{"formula": "BaLaSb2Se6", "sg": "P21/c", "xc": "r2SCAN+rVV10", "electrons per atom (filled shells, Ba 5p)": 6.0, "band centre from the valence band top (filled shells, Ba 5p) [eV]": -13.24, "electrons per atom (filled shells, La 5d)": 1.8, "electrons per atom (filled shells, La 4f)": 0.2, "band centre from the valence band top (filled shells, La 4f) [eV]": -1.86, "electrons per atom (filled shells, Sb 5s)": 1.9}